α-cristobalite SiO2(101) with 4.9 Si-H per nm², surface Si atom (bonded to 4 O; 1.0 Å below the surface's top heavy atom; one of 4 alike)
functional: r²SCAN+rVV10
d_min(Si–O): 1.61 Å
longest Si-O bond distance: 1.62 Å